First-principles data

InNiF6 (R-3), -1.5% uniaxial strain along [0001] by r2SCAN -> c-axis length 13.53 Å, volumetric mass density 4.669 g/cm^3, mean nearest-neighbour (NN) spacing 1.918 Å, shortest center-to-vertex distance in the In coordination polyhedron 2.081 Å, first-shell In bond distance (max.) 2.081 Å, ⟨ε_⊥⟩ 0.810 %
tetragonal Fe1 Mn1 Zn4 (P4/mmm), +1.6% uniaxial strain parallel to [100] by r2SCAN -> c-axis length 10.99 Å, volumetric mass density 7.525 g/cm^3, mean nearest-neighbour (NN) spacing 2.651 Å, shortest center-to-vertex distance in the Mn coordination polyhedron 2.697 Å, first-shell Mn bond distance (max.) 2.754 Å, ⟨ε_⊥⟩ -0.499 %
HfAs2O6F2 (P-3m1) by HSE06+D3 (remark: doubtful: two programs disagree under rVV10) -> c-axis length 6.113 Å
trigonal Cl6 K1 Mg1 P1 (P312), +3.6% biaxial strain parallel to (10-10) by r2SCAN -> c-axis length 7.203 Å, volumetric mass density 1.982 g/cm^3, mean nearest-neighbour (NN) spacing 2.472 Å, ε_⊥ (normal to the (10-10) plane) -2.412 %
tetragonal Ba2 Br2 Mg1 S2 (I4/mmm), -2% biaxial strain parallel to (100) by r2SCAN -> c-axis length 16.37 Å, volumetric mass density 4.332 g/cm^3, mean nearest-neighbour (NN) spacing 2.789 Å, shortest center-to-vertex distance in the Mg coordination polyhedron 2.434 Å, first-shell Mg bond distance (max.) 2.515 Å, ε_⊥ (normal to the (100) plane) 1.278 %
trigonal Al1 Sb1 Se1 Si1 (P3m1) by r2SCAN+D3(BJ) (remark: doubtful: two programs disagree under rev-vdW-DF2) -> c-axis length 8.217 Å
rhombohedral Cu1 Sr2 Zn1 (R3m), +2.4% uniaxial strain parallel to [11-20] by r2SCAN -> c-axis length 23.84 Å, volumetric mass density 3.825 g/cm^3, mean nearest-neighbour (NN) spacing 2.854 Å, shortest center-to-vertex distance in the Zn coordination polyhedron 2.500 Å, first-shell Zn bond distance (max.) 2.544 Å, ⟨ε_⊥⟩ -0.869 %
monoclinic Cs2 Hg1 S4 Sn1 (C2) by r2SCAN (remark: doubtful: two programs disagree under PBEsol) -> c-axis length 7.453 Å
trigonal Au1 F6 Mg1 Na1 (P312) by r2SCAN (remark: doubtful: two programs disagree under PBEsol) -> c-axis length 4.673 Å
tetragonal Mn3 Nb2 Ti1 (P4/mmm), +0.5% uniaxial strain parallel to [100] by r2SCAN -> c-axis length 9.049 Å, volumetric mass density 7.938 g/cm^3, mean nearest-neighbour (NN) spacing 2.616 Å, shortest center-to-vertex distance in the Mn coordination polyhedron 2.609 Å, first-shell Mn bond distance (max.) 2.642 Å, ⟨ε_⊥⟩ -0.103 %
tetragonal Ge1 Hf2 (I4/mcm), +4.5% uniaxial strain parallel to [100] by r2SCAN -> c-axis length 5.235 Å, volumetric mass density 12.08 g/cm^3, mean nearest-neighbour (NN) spacing 2.763 Å, shortest center-to-vertex distance in the Hf coordination polyhedron 2.836 Å, first-shell Hf bond distance (max.) 3.679 Å, ⟨ε_⊥⟩ -0.944 % [experimental value: unstrained Ge1 Hf2 (CuAl2 type, I4/mcm): a = 6.574, c = 5.361 Å]
NaIF2 (P63/mmc) by HSE06 (remark: doubtful: two programs disagree under PBEsol) -> c-axis length 12.24 Å
tetragonal Be1 Cu2 Sn1 Te4 (I-4), -2.4% uniaxial strain parallel to [100] by r2SCAN -> c-axis length 12.04 Å, volumetric mass density 5.911 g/cm^3, mean nearest-neighbour (NN) spacing 2.532 Å, shortest center-to-vertex distance in the Sn coordination polyhedron 2.791 Å, first-shell Sn bond distance (max.) 2.791 Å, ⟨ε_⊥⟩ 0.865 %
rhombohedral Cu1 La1 O3 (R-3c), -1.5% biaxial strain parallel to (10-10) by r2SCAN -> c-axis length 12.98 Å, volumetric mass density 7.370 g/cm^3, mean nearest-neighbour (NN) spacing 2.039 Å, shortest center-to-vertex distance in the Cu coordination polyhedron 1.922 Å, first-shell Cu bond distance (max.) 1.954 Å, ε_⊥ (normal to the (10-10) plane) 1.572 % [experimental value: unstrained Cu1 La1 O3 (trigonal, R-3c): a = 5.499, c = 13.217 Å]
trigonal Ca1 F6 In1 V1 (P312) by PBEsol (remark: doubtful) -> c-axis length 5.609 Å
rhombohedral lead hafnium oxide (PbHfO3) (R-3) by PBEsol (remark: doubtful) -> c-axis length 18.78 Å